Simulation summary

* low-density amorphous InGaZnO4 (5.53 g/cm³), In atom (with a share of the trapped electrons; neighbours O at 2.11, 2.12 and 2.13 Å; nearest metal In at 2.68 Å; 2.64 Å from the defect) at an O vacancy holding one H (charge -1; as H on metal; the missing O was bonded to 1 In, 1 Ga and 1 Zn; nearest metals Ga at 1.8 Å, Zn at 1.9 Å, In at 2.6 Å, Ga at 2.8 Å and Ga at 3.4 Å): LAK ΔSCF on r2SCAN geometries (remark: not checked against measurements; a learned potential made the glass; metals trap two of the electrons, and in HSE06 such forms are almost never as stable as charge +1; without the cell's charged background, about 0.2 eV higher per unit of positive charge) In 3d chemical shift in binding energy, referenced to the average of all In sites in the defect-free film 0.03 eV
* amorphous In2O3, In atom (neighbours O at 2.12, 2.16, 2.17, 2.20 and 2.33 Å; H at 1.90 Å; nearest metal In at 3.21 Å; 1.9 Å from the defect) at an O vacancy holding two H (charge 0; as two H on metals; the missing O was bonded to 4 In; nearest metals In at 2.0 Å, In at 2.2 Å, In at 2.3 Å, In at 2.6 Å and In at 3.7 Å): r2SCAN ΔSCF (remark: not checked against measurements; a learned potential made the glass) In 3d chemical shift in binding energy, referenced to the average of all In sites in the defect-free film 0.13 eV